Simulation summary

r²SCAN+rVV10 gives C12H11ClN2O (space group P21) a field gradient Vzz (O) of -12.9 ×10²¹ V/m², a field gradient's asymmetry (O) of 0.79, a quadrupole coupling size (O) of 7.99 MHz, a highest NQR line (O) of 2.19 MHz, a field gradient Vzz (Cl) of 34.7 ×10²¹ V/m² and a field gradient's asymmetry (Cl) of 0.17.
r2SCAN predicts that hexagonal Y3RhAu2In3 (space group P-62m) has a shear modulus of 41.1 GPa, a Young's modulus of 108 GPa, a Poisson ratio of 0.32, a density of 9.20 g/cm³, a hydrostatic bulk modulus of 97.1 GPa and a universal anisotropy index of 0.75.
r2SCAN predicts that Sr2Al7Si (space group P-4m2) has a resistivity times mean free path along worst axis of 137 ×10⁻¹⁶ Ω m².
r2SCAN predicts that orthorhombic Mg2Pd2In (space group Fdd2) has a plasma frequency of 4.60 eV, a rms Fermi velocity of 6.48 ×10⁵ m/s, a resistivity times mean free path of 16.1 ×10⁻¹⁶ Ω m², a lowest plasma frequency of 3.97 eV, a highest plasma frequency of 5.19 eV and a resistivity times mean free path along best axis of 13.8 ×10⁻¹⁶ Ω m².
r2SCAN predicts that Ni2RhCu3 (space group P21/m) has a magnetisation of 0.30 T and a spin polarisation at Fermi level of -56 %.
r2SCAN predicts that rhombohedral AgSn(SO4)2 (space group R-3) has an electron mass (in the ab plane) of 1.1 m_e and an electron mass (along c) of 3.0 m_e.
r²SCAN+rVV10 predicts that trigonal Rb3Ag2PbCl9 (space group P-3m1) has a reflectance (450 nm) of 4 %, a reflectance (550 nm) of 3 %, a reflectance (633 nm) of 20 % and a reflectance (650 nm) of 23 %.
r²SCAN+U predicts that monoclinic NaMo3O8 (space group C2/m) has a hole mass (along a) of 2.6 m_e and a hole mass (along b) of 6.0 m_e.